Calculated properties

- monoclinic hafnium(IV) oxide (P21/c, monoclinic), Ta(Hf)–Sn(Hf), charge 0, spin 1/2, about C1 symmetry, nucleus: O with 2 Hf at 2.03 to 2.10 Å and 1 Sn at 2.05 Å, 2.05 Å from the atom with the most spin: PBEsol on HSE06 geometries (remark: this charge is never the stable one) ¹⁷O isotropic hyperfine coupling constant -53.9 MHz, ¹⁷O anisotropic HFCC A_aniso (A∥ = A_iso + 2A_aniso) -8.58 MHz, quadrupolar coupling constant χ of oxygen-17 -2.35 MHz, N↑ − N↓ in the atom's Voronoi cell 0.057 electrons
- monoclinic zirconium(IV) oxide, Sc(Zr)–Cl(O), charge +1, spin 1/2, on the O site with 3 Zr at a mean 2.09 Å, about C1 symmetry, nucleus: O with 4 Zr at 2.16 to 2.27 Å, 2.82 Å from the atom with the most spin: DD-PBE0 on HSE06 geometries (remark: this charge is never the stable one) ¹⁷O isotropic hyperfine coupling constant -4.21 MHz, ¹⁷O anisotropic HFCC A_aniso (A∥ = A_iso + 2A_aniso) -3.85 MHz, quadrupolar coupling constant χ of oxygen-17 -0.87 MHz, N↑ − N↓ in the atom's Voronoi cell 0.021 electrons